Simulation summary

| Crystal | Symmetry | System | Theory | Result |
|---|---|---|---|---|
| HfO2 | - | recoiling Hf atom, monoclinic baddeleyite structure, axes a < b < c, β = 99°, bonded to 7 O, 192-atom cell at 0 K, kicked about 3° off [-100], 46° from pointing at a bonded neighbour, on a line that passes 0.9 Å from the O atom 3.4 Å ahead, one trajectory after a recoil of 46.9 eV | r²SCAN molecular dynamics | time of maximum potential energy 118.8 fs; recoil atom displacement at peak potential energy 3.85 Å; closest approach between any two hafnium atoms in the cell 2.15 Å; shortest Hf-O interatomic distance in the supercell during the trajectory 1.56 Å; closest approach between any two oxygen atoms in the cell 1.97 Å |
| gallium antimonide (GaSb) | F-43m | recoil event initiated on the gallium sublattice, 4-fold coordinated by Sb, 144 atoms in the cell, 0 K, knock-on direction ≈3° from [-1-1-1] and 68° from an outward bond vector, Sb atom 4.5 Å ahead and 2.3 Å off that line, one run with recoil energy 6.31 eV | r²SCAN molecular dynamics | time of maximum potential energy 252.8 fs; recoil atom displacement at peak potential energy 4.21 Å; closest approach between any two gallium atoms in the cell 2.68 Å; shortest Ga-Sb interatomic distance in the supercell during the trajectory 2.47 Å; closest approach between any two antimony atoms in the cell 3.44 Å |